DFT results

| formula | case | functional | remark | H − H(separated reactants) at 298 K [kJ/mol] |
|---|---|---|---|---|
| intermediate of the gas-phase reaction Ru(C2H5)Cp(CO)2 + HOSiH2OSiH2OH → Ru(OSiH2OSiH2OH)Cp(CO)2 + C2H6 | singlet, whose only reacting bonds are the old Ru-C and the old H-O and the new H-C; path: proton relay through the neighboring OH; second reactant: a molecular model of a pair of neighbouring silanols; surface modeled: silica | PBE0-D3(BJ)//ωB97X-D3(BJ) | not checked against measurements | 119.9 |